Simulation summary

[PBEsol on r²SCAN+rVV10 geometries] (001)-oriented tetragonal PbZr0.5Ti0.5O3 film (P4mm) sandwiched between shorted oxygen-terminated IrO2(101) electrodes, 11 cation planes thick, ending in PbO, ordered alloy, rutile IrO2 strained to fit the film, single domain (remark: the same calculation in HSE06 missed its lab check; the electrode is strained by up to 5.9%; an interface reacted): electron barrier (interface that the polarization points away from) = 1.44 eV, electron barrier (interface that the polarization points toward) = 1.01 eV, hole barrier (interface that the polarization points away from) = 0.96 eV, hole barrier (interface that the polarization points toward) = 1.38 eV